crystal	space group	functional	E$_{form}$ [eV atom⁻¹]
Ru$_4$AlGe$_3$	P4/mmm	DFT-r2SCAN	-0.4
LaMg$_5$Sb$_9$Se$_9$S$_{11}$	Cm	DFT-r2SCAN	-0.8
Bi$_{17}$As$_2$	R3	r2SCAN+rVV10	0.0
Hf$_2$BN	R$\bar{3}$m	DFT-r2SCAN	-1.3